DFT results

tetragonal Sr$_{2}$SiP$_{4}$ (I-42d); r²SCAN+rVV10; electron density-of-states effective mass 2.32 m0; electron effective mass in the lightest direction 0.49 m0; electron effective mass in the heaviest direction 1.52 m0; interband spacing to the next-higher band at the electron band edge 0.55 eV; hole density-of-states effective mass 3.43 m0; hole effective mass in the lightest direction 1.11 m0
rhombohedral Be$_{2}$ZnN$_{2}$ (R-3m); r²SCAN; electron density-of-states effective mass 1.46 m0; electron effective mass in the lightest direction 0.34 m0; electron effective mass in the heaviest direction 0.48 m0; interband spacing to the next-higher band at the electron band edge 5.00 eV; hole density-of-states effective mass 2.10 m0; hole effective mass in the lightest direction 1.02 m0
tetragonal SrNa$_{2}$SbH (I4/mcm); r²SCAN+rVV10; electron density-of-states effective mass 0.75 m0; electron effective mass in the lightest direction 0.40 m0; electron effective mass in the heaviest direction 0.45 m0; interband spacing to the next-higher band at the electron band edge 0.00 eV; hole density-of-states effective mass 0.93 m0; hole effective mass in the lightest direction 0.26 m0
orthorhombic AuNa$_{2}$Sb (Cmcm); r²SCAN+rVV10; electron density-of-states effective mass 0.40 m0; electron effective mass in the lightest direction 0.10 m0; electron effective mass in the heaviest direction 0.85 m0; interband spacing to the next-higher band at the electron band edge 0.25 eV; hole density-of-states effective mass 0.85 m0; hole effective mass in the lightest direction 0.15 m0